Crystal; System; Theory; Remark; Result
cyclo[CH2CH2CHCHCH] on Si-terminated tetragonal MoSi2(112); -; RPBE//rev-vdW-DF2; "the same calculation in rev-vdW-DF2 missed its lab check; the surface itself rearranges"; formation energy (against CH4(g) and H2(g)) 5.43 eV
clean W(110) surface; "reaction [C4H10N]* + MoCl5 → Cl* + [C4H10N]MoCl4 at a full inhibitor layer of butylamine (bound by BuNH2 → C4H10N* + ½ H2; 6.1 per nm²), surface cell area 1.48 nm², p = 10 Pa"; transition-state theory on r2SCAN+rVV10; "not checked against measurements; each molecule is taken to wait as the bound ion; other bonds change too; with estimated vibrations"; "Arrhenius activation energy of desorption of the gaseous product (400 °C) 1.12 eV; log10 of the prefactor of desorption of the gaseous product in s⁻¹ (400 °C) 20.4; log10 of the rate constant of desorption of the gaseous product in s⁻¹ (400 °C) 12.1"
dissociation of adsorbed SiClF2 into SiClF* and F* on Si-terminated TaSi2(10-12); -; harmonic transition-state theory on RPBE//rev-vdW-DF2; -; "log10 of the forward rate constant in s⁻¹ (200 °C) 10.0; log10 of the forward rate constant in s⁻¹ (300 °C) 10.4; log10 of the forward rate constant in s⁻¹ (400 °C) 10.7"
amorphous InGaZnO4 of low density (5.53 g/cm³); "Zn atom (bonded to 4 O; 3.62 Å from the defect) at an O vacancy (charge +2; the missing O was bonded to 1 In, 2 Ga and 1 Zn; nearest metals In at 2.4 Å, Ga at 2.5 Å, Zn at 2.5 Å, Ga at 2.7 Å and Ga at 3.3 Å)"; r²SCAN; "not checked against measurements; a learned potential made the glass; without the cell's charged background, about 0.2 eV higher per unit of positive charge; with the core hole its sign may differ"; "initial-state Zn 1s binding-energy shift (relative to its element's mean in the defect-free film) 0.39 eV; initial-state Zn 1s binding-energy shift (relative to the same atom without the defect) -0.22 eV"
amorphous SiO2 with a methylated surface, used as a model of SiOCH, having 2.8 Si-CH3 and 1.4 OH per square nanometer; "reaction Ru(tmm)(CO)3 → Ru(tmm)(CO)2* + CO (Ru(tmm)(CO)3 = tricarbonyl(trimethylenemethane)ruthenium) at a full inhibitor layer of HCOOH (bound by HCOOH + OH* → CHO2* + H2O; 1.4 per nm²), less one molecule per cell,, simulation cell cross-section 1.45 nm²"; ωB97M-V//r2SCAN+rVV10; "not checked against measurements; an unconfirmed saddle; one patch of a glass that a learned potential made; the slab may have a lower form"; "transition-state energy (relative to the separated reactants) 1.07 eV; activation barrier (from the adsorbed state) 1.65 eV; shift of the transition-state energy by the inhibitor (inhibited less uninhibited surface, each at its best site) -0.04 eV"
clean Mo(110) surface; "MoCl5 adsorbed on a full inhibitor layer of phenol (bound by phenol → C6H5O* + ½ H2; 2.6 per nm²), simulation cell cross-section 1.54 nm²"; optB88-vdW//r2SCAN+rVV10; "not checked against measurements; the adsorbed precursor is ionized, so this holds only at about one per cell"; molecular adsorption energy (negative if bound) -1.43 eV
NiH⁺ + I + 2e⁻ channel in electron ionization of gaseous NiHI; -; CCSD(T)//ωB97X-D3(BJ); not checked against measurements; thermochemical threshold energy at 0 K 10.73 eV
amorphous phase of In-Ga-Zn-O with 5:1:6 cation stoichiometry; "In atom (bonded to 5 O and 1 H; to 6 O without the defect; 1.89 Å from the defect) at an O vacancy holding one H (charge +1; as H on metal; the missing O was bonded to 1 In, 1 Ga and 2 Zn; nearest metals Zn at 1.9 Å, In at 2.0 Å, Ga at 2.9 Å, Zn at 3.5 Å and Zn at 3.6 Å)"; HSE06 on r2SCAN geometries; "such values missed their lab check, which had only other elements; a learned potential made the glass; includes a lasting rearrangement of the glass"; quadrupole coupling C_Q of ¹¹⁵In -104 MHz
amorphous In-Ga-Zn oxide (In:Ga:Zn = 1:3:2); "Ga atom (with a share of the trapped electrons; neighbours O at 1.87, 1.89 and 1.95 Å; nearest metal Zn at 2.57 Å; 1.38 Å from the defect) at an O vacancy (charge 0; the missing O was bonded to 1 In, 1 Ga and 2 Zn; nearest metals Ga at 1.4 Å, Zn at 1.4 Å, In at 2.5 Å, Zn at 2.7 Å and Zn at 3.4 Å)"; LAK on r2SCAN geometries; "such values missed their lab check; a learned potential made the glass"; "quadrupole coupling C_Q of ⁷¹Ga -25.7 MHz; field-gradient asymmetry η 0.43"
gaseous HOBr; name: hypobromous acid; ωB97M-V//ωB97X-D3(BJ); -; "Br 4p share of the extra electron's orbital in the fragmented anion 99 %; root-mean-square radius of the extra electron's orbital in the fragmented anion 1.4 Å"
HNMe2 adsorbed on Ru(0001), with a quarter layer of O in hcp hollows (2×2); undissociated, 0.99 molecules/nm²; r2SCAN+rVV10; -; "shortest bond from adsorbate N to surface Ru 2.29 Å; largest change in C-N bond length on adsorption 0.027 Å; largest change in C-H bond length on adsorption -0.013 Å"
amorphous HfO2 surface with an OH density of 6.7 nm⁻²; "reaction [C2H5S]* + HfCp(NMe2)3 → NMe2* + [C2H5S]Hf(C5H5)(NMe2)2 (HfCp(NMe2)3 = (cyclopentadienyl)tris(dimethylamido)hafnium) at a full inhibitor layer of ethanethiol (bound by EtSH + OH* → C2H5S* + H2O; 3.3 per nm²), less one molecule per cell,, surface cell area 1.19 nm², p = 10 Pa"; transition-state theory on ωB97M-V//r2SCAN+rVV10; "not checked against measurements; a lower path may exist; from a constrained structure, not a true saddle; one patch of a glass that a learned potential made; the products lie above the transition state; with estimated vibrations"; "Arrhenius activation energy of the reaction from the adsorbed state (250 °C) 0.99 eV; log10 of the rate constant of the reaction from the adsorbed state in s⁻¹ (250 °C) -1.4; log10 of the reverse rate constant in s⁻¹ (250 °C) 6.0; log10 of the reaction probability per collision (250 °C) -8.2"
vacant N site near the interface of Si3N4 on both polar faces of Al0.25Ga0.75N; Al0.25Ga0.75N side of interface 2, the N-face (000-1) of Al0.25Ga0.75N facing Si3N4, 3.3 Å in, 1 Al and 3 Ga neighbours; HISS; "one site in one model; shallow levels aren't counted"; "stable charge with the Fermi level at the VBM of Al0.25Ga0.75N 3 e; stable charge with the Fermi level at the CBM of Al0.25Ga0.75N -1 e"
bare Cu(111); "C atom (bonded to H, 2 C and Hf; one of 5 alike) of intact adsorbed HfCp(NMe2)3, coverage 0.67 per nm²"; r2SCAN on r2SCAN+rVV10 geometries; -; "Bader charge of C (ground state) -0.19 e; range of the initial-state C 1s shifts over the like atoms (highest less lowest) 0.09 eV"
single Ag atom on freestanding monolayer h-BN with a single B vacancy whose 3 rim atoms are exchanged for O; -; RPBE on r2SCAN+rVV10 geometries; the same calculation in r2SCAN+rVV10 missed its lab check; "binding energy (at its deepest site, against the free atom, positive if bound) -0.30 eV; energy relative to the free atom (at the transition state for passing through) 4.06 eV; energy relative to an adatom on the pristine sheet (at its deepest site) 0.08 eV; energy relative to an adatom on the pristine sheet (at the transition state for passing through) 3.84 eV"
O_i defect in amorphous In-Ga-Zn oxide, cation ratio In:Ga:Zn = 2:1:3; at a site where it rests at charge 0 as a peroxide ion, with O bonded to In at 2.16 Å, In at 2.25 Å, In at 2.29 Å, and O bonded to Zn at 2.07 Å, Zn at 2.10 Å, Fermi level at the conduction band minimum, against ½O2; HSE06 (relaxed in HSE06); "a learned potential made the glass; not checked against measurements, and a related check on crystals missed; one site in one model"; formation energy (charge 0) 1.01 eV
hydrolytic cleavage in water of the silicon–fluorine bond on a halogen-etched silicon surface modeled as a SiH2(SiH3)–F cluster; neat H₂O, associative path, 3 added explicit H₂O; r2SCAN-D4/SMD//B3LYP-D4; "this method missed its lab check; the change with temperature is unreliable"; "log10 of the Eyring rate per bond in s⁻¹ (80 °C, in pure water) 3.6; log10 of the Eyring rate per bond in s⁻¹ (160 °C, in pure water) 3.8"
Pt_2 cluster adsorbed on Pt(111); most stable flat-lying geometry; r2SCAN+rVV10; the program warned about an electronic state; "shortest Pt-Pt distance within the cluster 2.60 Å; shortest distance to a surface Pt atom 2.54 Å; net Bader charge on the cluster -0.08 e; net Hirshfeld spin moment on the cluster 0.0 μB; adhesion energy against the free cluster frozen in this shape (positive if bound) 6.99 eV"
aqueous-phase rupture of the Ge–Si linkage in Ge(SiH3)(OH)2-SiH3, a cluster mimicking SiGe, by a pair of HF molecules; 3 more waters included explicitly, 1 mol dm⁻³ etchant with its components already associated, proceeds directly with no adduct; ωB97M-V/SMD//B3LYP-D4; "this method missed its lab check; in ωB97M-V/SMD it lies below a neighboring minimum, so is no barrier from that side"; Gibbs energy of the second transition state relative to the separated reactants (2 H transfers, 25 °C) 143.7 kJ/mol
Sn at the Mo(110)/TiN(111) coincidence interface with Ti-terminated TiN; solute at the most open of the Mo sites, 0.98 nm² of interface per solute, matching 14:13 surface unit cells, rotated 0.8°, TiN at 0.2% and -2.7% strain; r²SCAN; "not checked against measurements; an idealized interface, with no sites tried inside the TiN"; segregation energy from a substitutional site in bulk Mo (negative if bound) -0.69 eV
TiN(001)/a-HfO2/TiN(001) (+5.2 O/nm²); "added Si atom (bonded to 5 O at 1.66 to 1.80 Å; 3.1 Å into the amorphous HfO2 from the electrode's outer plane) at Si on Hf's site (3.1 Å into the amorphous HfO2 from the electrode's outer plane) in a stack"; r²SCAN; "one small model of the interface; the stack has a lower, rebuilt form"; "Bader charge of Si (ground state) 3.31 e; gain of electrons on the atom with a core hole (in the bands within about 1 eV of the Fermi level) 0.01"
gas-phase reaction HfI4 + SiCl(OSiH3)3 → HfClI3 + SiI(OSiH3)3; "second reactant: a molecular model of a chloride; surface modeled: silica"; transition-state theory with Eckart tunneling on ωB97M-V//ωB97X-D3(BJ); "not checked against measurements; another of the model's groups binds in the highest saddle, which may lie too low"; "log10 of the rate constant in cm³ molecule⁻¹ s⁻¹ (100 °C, high-pressure limit) -26.1; log10 of the rate constant in cm³ molecule⁻¹ s⁻¹ (200 °C, high-pressure limit) -24.2; log10 of the rate constant in cm³ molecule⁻¹ s⁻¹ (300 °C, high-pressure limit) -23.0; log10 of the rate constant in cm³ molecule⁻¹ s⁻¹ (400 °C, high-pressure limit) -22.0"
bare Co(0001); ordered monolayer of the thiol C11H24S (R-SH → RS* + ½ H2, R = undecyl), 4.76 molecules per nm², 1 per cell; BEEF-vdW on rev-vdW-DF2 geometries; not checked against measurements; "reaction energy per molecule (from the uncoated surface and the gas, negative if favourable) -1.85 eV; work function of the uncoated surface 5.13 eV"
phosphorus-doped 2H-MoTe2 (P63/mmc) at a doping level of 5.4×10²⁰ atoms/cm³ (2.08% Te-site substitution); layered bulk crystal, periodic neutral dopants, pristine r2SCAN+rVV10 cell, no SOC; r2SCAN on r2SCAN+rVV10 geometries; "not checked against measurements; its carriers are neither clearly free nor bound"; "shift of the conduction band edge on doping (aligned at the host's cores) 0.034 eV; spectral weight kept by the conduction band edge 95 %; share of the conduction band edge on P 0.3 %; spin splitting of the conduction band edge (minority minus majority) 0.018 eV"